Simulation summary

formula & space group & system & method & magnetic moment of S [μB] \\
\hline
Ni & Fm-3m & adsorbed atomic S on the (111) surface, unreconstructed, with the B step (close-packed, with a triangular microfacet), on the vicinal (332) surface with terraces 11.3 Å wide, one S per 7.3 Å of step, with S in the terrace's middle, in an fcc hollow, bonded to 3 Ni of the terrace & RPBE on rescaled PBEsol geometries & 0.1 \\